First-principles data

- an As vacancy with added H near the interface of Al2O3 on cation-terminated In0.5Ga0.5As(001), 2.0 Å into the In0.5Ga0.5As from interface 1, the upper cation-terminated (001) face of In0.5Ga0.5As against Al2O3: HSE (remark: one site in one model; shallow levels aren't counted; the passivant doesn't stay bonded at the defect; includes a wider rearrangement of the stack; its depth differs with its charge) energetically favoured charge state with E$_{F}$ at the top of the In$_{0.5}$Ga$_{0.5}$As valence band 2 e, thermodynamically stable charge state at E$_{F}$ = E$_{CBM}$ in In$_{0.5}$Ga$_{0.5}$As 0.00 e